Simulation summary

- (10-10) Al3 Au2 Hf3 Ir1 surface (space group P-62m, No. 189), 17.3 Å film: r2SCAN+SOC work function 3.68 eV
- (100) Ge1 La1 N1 Ni1 surface (space group P4/nmm, No. 129), 5.7 Å film: DFT (r2SCAN) work function 2.94 eV
- (100) Ag2 Al1 Co3 surface (space group C2/m, No. 12), 4.1 Å film: DFT (r2SCAN) work function 3.88 eV
- Rh2 V1, (100)-oriented film, about 10 Å thick, with Ni for the outermost Rh: DFT-PBEsol work function 4.63 eV
- (11-20) Ca1 In2 La1 Pt4 surface (space group P-6m2, No. 187), 11.5 Å film: hybrid DFT (HSE06) work function 3.67 eV
- (11-20) In1 P1 Y2 surface (space group R-3m, No. 166), 7.7 Å film: DFT (r2SCAN) work function 3.04 eV
- Sc6Sn2O, (0001) film, about 10 Å thick (on the ordered crystal's own axes): MS-PBEl work function 3.78 eV
- Sr4Mg3Ag (space group P4/mmm), (110) surface, 8.6 Å film: hybrid DFT (HSE06) work function 2.74 eV
- (101) Cu3 Sc1 Y2 surface (space group P4/mmm, No. 123), 6.4 Å film: DFT (r2SCAN) work function 3.40 eV
- Ti3Ir2Pt (space group P4/mmm), (101) surface, 11.1 Å film: DFT (r2SCAN) work function 4.17 eV
- (100) Ag3 Au2 Zn6 surface (space group C2/m, No. 12), 6.2 Å film: GAM (remark: doubtful) work function 4.06 eV
- (11-20) NiAs-type CoSb surface, 5.7 Å film: DFT (LDA) work function 4.69 eV
- Cr3C2 (space group R-3c), (0001) surface, 4.5 Å film: DFT (r2SCAN) (remark: doubtful) work function 5.63 eV
- (001) Al2 V5 surface (space group C2/m, No. 12), 19.9 Å film: DFT-PBEsol work function 3.70 eV
- (001) Pd1 Sb1 Zr1 surface (space group Pnma, No. 62), 15.8 Å film: r2SCAN+SOC work function 3.72 eV
- Ir3 Mg2 Zn6, (100)-oriented film, about 9 Å thick (on the ordered crystal's own axes): DFT (r2SCAN) work function 4.01 eV